alpha-alumina, O_i-O_i complex, charge +2, spin 1, about C1 symmetry, nucleus: Al with 6 O at 1.83 to 2.00 Å, 1.86 Å from the atom with the most spin by DD-PBE0 on HSE06 geometries → quadrupole coupling eQVzz/h of ²⁷Al -2.83 MHz, net spin on the atom (in its Voronoi cell) -0.006 electrons
clean (0001) surface of ruthenium, C atom (in C8H8O2Ru; bonded to O and Ru, and to 3 Ru of the surface; one of 2 alike) of reacted tricarbonyl(1,3-cyclohexadiene)ruthenium (split into C8H8O2Ru (on Ru) and CO (on Ru)), adsorbed at a surface density of 0.99 × 10¹⁴ per cm² by RPBE ΔSCF on r2SCAN+rVV10 geometries (remark: its lab check passed, but had no case like this; other products may be lower) → core-level C 1s binding energy (from the Fermi level, calibrated to one measured line) 285.24 eV
the gas-phase protolysis MoO2Cl2 + HN(CH3)2 → MoO2(N(CH3)2)Cl + HCl by transition-state theory with Eckart tunneling on ωB97M-V//ωB97X-D3(BJ) (remark: this method missed its lab check on rates) → log10 of the rate constant in cm³ molecule⁻¹ s⁻¹ (100 °C, high-pressure limit) -20.3, log10 of the rate constant in cm³ molecule⁻¹ s⁻¹ (200 °C, high-pressure limit) -19.1, log10 of the rate constant in cm³ molecule⁻¹ s⁻¹ (300 °C, high-pressure limit) -18.3, log10 of the rate constant in cm³ molecule⁻¹ s⁻¹ (400 °C, high-pressure limit) -17.6
an isolated pair of neutral Mo and Te atoms, lowest electronic state found, spin-unrestricted by scalar-relativistic Hartree-Fock (remark: unlike r2SCAN's) → net number of unpaired spins (1.2 Å apart) 2, net number of unpaired spins (1.3 Å apart) 4, net number of unpaired spins (1.4 Å apart) 6, net number of unpaired spins (1.5 Å apart) 6, net number of unpaired spins (1.6 Å apart) 6
bare copper(111), reaction [C4H10O3P]* + HfCl4 → Cl* + [C4H10O3P]HfCl3* at a full inhibitor layer of butylphosphonic acid (bound by BuPO3H2 → PC4H10O3* + ½ H2; 5.4 per nm²), 1.48 nm² of surface per supercell by rev-vdW-DF2//r2SCAN+rVV10 (remark: not checked against measurements; a higher saddle may lie on the way; an inhibitor lifts off the surface, over an unknown barrier; includes a rearrangement of the surface; the top may be a constrained point on the way into the layer) → transition-state energy (relative to the separated reactants) 0.79 eV
pre-reactive complex in the gas-phase reaction of RuO4 with Si(NH2)(OSiH3)3 to give RuO3(OSi(OSiH3)3)(NH2), singlet; second reactant: a molecular model of an amino group on oxide; surface modeled: silicon oxynitride by ωB97X-D3(BJ) → entropy at 298 K and 1 bar relative to the separated reactants -165.6 J/(mol K), total Hirshfeld charge on the first reactant's atoms 0.01 e
RuAl(001)/PbTiO3(001)/RuAl(001) capacitor (P4mm film, Ru-terminated electrodes) under short-circuit boundary conditions, 17-cation-layer film, PbO termination, CsCl-structured RuAl strained to the film lattice, abrupt monodomain model by PBEsol on r2SCAN+rVV10 geometries (remark: the same calculation in HSE06 missed its lab check; the electrode is strained by up to 8.0%) → electron barrier (interface that the polarization points away from) 0.32 eV, electron barrier (interface that the polarization points toward) 0.45 eV, hole barrier (interface that the polarization points away from) 1.39 eV, hole barrier (interface that the polarization points toward) 1.26 eV
SiOCH, modeled as methylated amorphous SiO2 with 2.8 Si-CH3 and 1.4 OH per nm², bis(2,4-dimethylpentadienyl)ruthenium adsorbed on a full inhibitor layer of bis(dimethylamino)dimethylsilane (bound by SiMe2(NMe2)2 + H* → SiC4H12N* + C2H7N; 0.7 per nm²), 1.45 nm² of surface per supercell by optB88-vdW//r2SCAN+rVV10 (remark: not checked against measurements; one patch of a glass that a learned potential made; the slab may have a lower form) → molecular adsorption energy (negative if bound) -0.99 eV
diamond-cubic Si Σ3 (331)/(5 5 11)[1-10] ATGB by HSE06 hybrid DFT (remark: not checked against measurements) → grain boundary energy 0.451 J/m²
sinoite (disilicon dinitride oxide), point defect v_N, spin-polarized, total moment 1 μB at charge state 0 and 0 μB at charge state -1 by r2SCAN meta-GGA (remark: the same atoms are lower as another defect; such barriers missed their lab check, and real ones can be far lower) → classical capture barrier from the configuration-coordinate curves (electron capture at charge 0) 0.41 eV, Marcus capture barrier (electron capture at charge 0) 0.38 eV, classical capture barrier from the configuration-coordinate curves (hole capture at charge -1) 1.00 eV, Marcus capture barrier (hole capture at charge -1) 0.65 eV
gaseous GeCl4(NHMe2)⁺, doublet, in loosely held pieces, cation of: tetrachloro(dimethylamine)germanium by ωB97X-D3(BJ) → Hirshfeld charge on the Ge atom 0.43 e, least positive Hirshfeld charge on one Cl atom -0.10 e, most positive Hirshfeld charge on one Cl atom -0.04 e, Hirshfeld spin population on the Ge atom 0.00, lowest Hirshfeld spin population on one Cl atom 0.00, highest Hirshfeld spin population on one Cl atom 0.01
third intermediate in the aqueous cleavage of the Si-N bond of Si(NH2)2(OH)-NHSiH3 (a cluster model of silicon nitride) by water (helped by F⁻), 3 further explicit waters, etchant at 1 mol/L, associative path; at this point: adduct by ωB97M-V/SMD//B3LYP-D4 → Si-N Wiberg bond order (bond to the leaving group) 0.44, intrinsic atomic orbital charge on the central Si 1.77 e, intrinsic atomic orbital charge on the leaving N -0.97 e
Y-substituted m-phase Hf0.5Zr0.5O2 (P21/c) with an Y cation fraction of 6.25% and a compensating O-vacancy fraction of 1.56%, in-plane lattice fixed to the polar phase's (001) plane at +2% biaxial strain, most stable orientation of this phase, one Hf15Zr15Y2O63 special quasirandom structure by r2SCAN+rVV10 (remark: not checked against measurements) → energy relative to the polar Pca21 film -60.3 meV per formula unit
gaseous Ir(OMe)2⁻, triplet, anion of: dimethoxoiridium by r2SCAN-D4//ωB97X-D3(BJ) (remark: the singlet is spin-contaminated, so the true gap is probably about twice this) → electronic energy of the singlet relative to the triplet 0.17 eV
ZnInGaO4 (space group R3m), As on Ga's site, ordered model, neutral, 1e20 defects/cm³ by PBEsol (partly with r2SCAN force constants) + T-matrix and Boltzmann transport (remark: the same calculation in r2SCAN missed its lab check; the real, disordered material conducts heat much less well) → mean phonon-defect scattering rate from the mass change alone (0.5 THz) 3.4e-05 ns⁻¹, mean phonon-defect scattering rate from the mass change alone (1 THz) 0.00054 ns⁻¹, mean phonon-defect scattering rate from the mass change alone (1.5 THz) 0.0029 ns⁻¹, mean phonon-defect scattering rate from the mass change alone (2 THz) 0.0091 ns⁻¹, mean phonon-defect scattering rate from the mass change alone (3 THz) 0.023 ns⁻¹, mean phonon-defect scattering rate from the mass change alone (4 THz) 0.20 ns⁻¹
an N vacancy near the interface of Si3N4 on the polar faces of Al0.25Ga0.75N, 1.8 Å into the amorphous Si3N4 from interface 2, the N face, (000-1), of Al0.25Ga0.75N against Si3N4, at a site bonded to 3 Si by HSE06 hybrid DFT (remark: one site in one model; this method missed its lab check; includes rebonding) → mass-weighted displacement ΔQ between the charge states (+1/-1) 9.1 amu^½ Å